DFT results

formula & space group & system & functional & defect formation energy of the +1 charge state for E_F at the valence band edge [eV] & defect formation energy of the 0 charge state for E_F at the valence band edge [eV] & defect formation energy of the -1 charge state for E_F at the valence band edge [eV] \\
\hline
AgGaSe4Zn2 & I-42m & silver vacancy defect, defect formation energy minimized over growth conditions & r²SCAN with HSE06 band edges & 1.06 & 1.04 & 1.10 \\